compound  symmetry  system  theory  remark  result
KLaS2  R-3m  (11-20) face, 6.4-Å-thick slab  r2SCAN+D3(BJ)-ATM  -  VBM depth below vacuum 4.29 eV
Ca2LaSbO6  P2_1/c  (0 0 1) face, 8.2-Å-thick slab  HSE  doubtful: the cells may differ in a second way, such as a distortion that only some of them made, so their differences needn't come from the stated change  calculated band gap 4.50 eV
BaPt2GeBi  P21/m  (010) surface, 9.3 Å film  rMS-RPBEl  doubtful: it includes the strain energy of another functional's geometry  γ_surf 0.59 J m⁻²
Sc2GaAl3N6  P4mm  Ca substituting for Sc (site 1 of 2), 1 in 8  LDA  doubtful: it includes the strain energy of another functional's geometry  substitution energy E_sub 4.24 eV